compound, symmetry, case, theory, remark, result
HfTi2C2N (110), I4mm, film 4.4 angstroms in thickness, HSE06, doubtful: it includes the strain energy of another functional's geometry, specific surface energy 1.70 J m-2
Sc5Ru4Rh, P4/mmm, "(101) surface, 9.3 Å film", optB88-vdW, -, DOS within ~0.2 eV of EF 0.916 states/eV per atom
Cd4Zn2S5Se, P3m1, "neutral vacancy on the Cd sublattice (V(Cd)) (site 4 of 4), 36 atoms/cell", LDA, -, max. atomic spin moment ms 0.000 μB
Mo8Ga40Ge, R-3, "neutral vacancy on the Ga sublattice (V(Ga)) (site 1 of 8), pure-element reservoirs, 49-atom supercell", PBEsol, doubtful, formation energy E_f 0.82 eV
VRh (101), P4/mmm, film 4.3 angstroms in thickness, HSE06, doubtful: it includes the strain energy of another functional's geometry, specific surface energy 2.44 J m-2
TaRhZn2, Cmm2, -, LDA, -, DOS within ~0.4 eV of EF 0.462 states/eV per atom
NbCo (10-10), P6_3/mmc, film 8.6 angstroms in thickness, HSE06, -, work function Φ 4.40 eV
In3AlN3P (010), Cm, film 7.1 angstroms in thickness, r²SCAN, -, ionisation energy 4.47 eV
Ti2PdN, R-3m, "neutral vacancy on the Pd sublattice (V(Pd)), 28 atoms/cell", r²SCAN, -, average nearest-neighbor outward relaxation at the defect site -0.006 Å; maximum host-atom displacement 0.036 Å
Ag3InGa3, P6_3/mmc, -, PBEsol, -, E_f 0.04 eV/atom
Ge7C, Pm, "Ge-site Al (Al(Ge)) (site 3 of 7), sublattice concentration 1/28", LDA, doubtful: it includes the strain energy of another functional's geometry, substitutional energy -0.21 eV
VNi2Ga, P6_3/mmc, "neutral vacancy on the Ga sublattice (v(Ga)), 32 atoms/cell", r2SCAN+rVV10, -, DOS within ~0.4 eV of EF 0.765 states/eV per atom
In4AlAsSb4, Imm2, "Sb-site P (P(Sb)) (site 2 of 4), sublattice concentration 1/12", HSE06, -, substitutional energy -0.13 eV
Mg3Sc2Au2Zn, P-4m2, "neutral Zn on the Au site (Zn(Au)) (14-fold site), 32 atoms/cell", PBEsol, -, DOS within ~0.4 eV of EF 0.469 states/eV per atom
Ba3NiN2O, P4/mmm, "neutral native Ba interstitial (Ba(i)), 28 atoms/cell", PBEsol, "doubtful: the moment doesn't fit the electron count, so bands are partly filled on this k-mesh", DOS within ~0.4 eV of EF 0.382 states/eV per atom; degree of spin polarisation around EF -24.79 %; total spin magnetic moment of the cell 5.694 μB; max. atomic spin moment ms 0.860 μB
InGa4P2Sb3, Cm, -, r2SCAN+SOC, -, DOS within ~0.4 eV of EF 0.027 states/eV per atom